Simulation summary

At the MS-B86bl level, Au2Al [I4_1/amd] shows a density of states within about 0.4 eV of the Fermi level of 0.301 states/eV per atom.
At the SCAN+rVV10 level, TiMoAuAl [Pmmm] shows a density of states within about 0.4 eV of the Fermi level of 0.620 states/eV per atom.
At the OFR2 level, zeta′-Au5Sn shows a density of states within about 0.4 eV of the Fermi level of 0.276 states/eV per atom.
At the LDA level, neutral antisite gallium on the silver sublattice (GaAg) in Mg6Ag2Ga [P-3m1] (36-atom host supercell) shows a density of states within about 0.4 eV of the Fermi level of 0.298 states/eV per atom.
At the HSE06 level, TaWMo3N5 [P3m1] shows a density of states within about 0.4 eV of the Fermi level of 0.395 states/eV per atom.
At the SOGGA11 level, a phosphorus-on-copper substitution (PCu) in orthorhombic copper germanium selenide (1 of 10 replaced) shows a density of states within about 0.4 eV of the Fermi level of 0.180 states/eV per atom.
At the r²SCAN level, Ti3CrN4 [Pmmm] shows a density of states within about 0.4 eV of the Fermi level of 0.405 states/eV per atom, a spin polarisation near the Fermi level of 5.04 % and a largest spin moment on one atom of 2.365 μB.
At the PBEsol level, Nb substituting for V in CaVB4 [P6/mmm] (1 in 4) shows a density of states within about 0.4 eV of the Fermi level of 0.322 states/eV per atom.
At the HSE06 level, Nb6CuAsP [P-6] shows a density of states within about 0.4 eV of the Fermi level of 0.602 states/eV per atom and a highest zone-centre vibration of the computed cell of 396.0 cm⁻¹.
According to HSE06, the neutral nitrogen vacancy (VN) in Ti6NO [R-3] (32-atom host supercell) has a density of states within about 0.4 eV of the Fermi level of 0.381 states/eV per atom.
According to r²SCAN, neutral antisite copper on the niobium sublattice (CuNb) in NbPdCu4 [F-43m] (24-atom host supercell) has a density of states within about 0.4 eV of the Fermi level of 0.471 states/eV per atom.
At the r2SCAN+SOC level, Nb (niobium) [Im-3m] shows a density of states within about 0.4 eV of the Fermi level of 1.403 states/eV per atom.
At the r2SCAN+SOC level, neutral antisite titanium on the tungsten sublattice (TiW) (next to 4 Ti and 4 W) in Ti3W5 [C2/m] (24-atom host supercell) shows a density of states within about 0.4 eV of the Fermi level of 1.014 states/eV per atom.
At the HISS level, TaV2Ge6 [C222] shows a density of states within about 0.4 eV of the Fermi level of 0.277 states/eV per atom.
According to HISS, Ta2NbVN4 [Pmm2] has a density of states within about 0.4 eV of the Fermi level of 0.033 states/eV per atom.
At the r²SCAN level, Pb substituting for Al (next to 6 Al and 6 Cr) in HfCrAlC [P-6m2] (1 in 8) shows a density of states within about 0.4 eV of the Fermi level of 0.347 states/eV per atom, a spin polarisation near the Fermi level of 15.73 %, a net spin moment of the cell of 15.4 μB and a largest spin moment on one atom of 2.040 μB.
According to r2SCAN+SOC, Sc3Au2Al4 [C2/m] has a density of states within about 0.4 eV of the Fermi level of 0.527 states/eV per atom.
According to r²SCAN, a neutral B interstitial in ZrTaC2 [R-3m] (32-atom cell) has a density of states within about 0.4 eV of the Fermi level of 0.261 states/eV per atom.
At the r²SCAN level, Sc6Ru5Sn [C2/m] shows a density of states within about 0.4 eV of the Fermi level of 0.401 states/eV per atom.
According to r²SCAN, a hafnium-on-titanium substitution (HfTi) (12-fold site) in Ti6Ga2P [P-62m] (1 of 18 replaced) has a density of states within about 0.4 eV of the Fermi level of 0.856 states/eV per atom.
According to BEEF-vdW, Nb3B2 [P4/mbm] has a density of states within about 0.4 eV of the Fermi level of 0.321 states/eV per atom.
At the SG4 level, Sc4As3Se [Pm-3m] shows a density of states within about 0.4 eV of the Fermi level of 0.256 states/eV per atom.
According to PBEsol, Li substituting for Mg (site 1 of 2) in Mg3Pt12Au [P4/mmm] (1 in 6) has a density of states within about 0.4 eV of the Fermi level of 0.797 states/eV per atom.
At the r2SCAN+D3(BJ)-ATM level, a neutral interstitial oxygen atom (O_i) in Ti3Si2 [P4/mbm] (30-atom host supercell) shows a density of states within about 0.4 eV of the Fermi level of 0.566 states/eV per atom.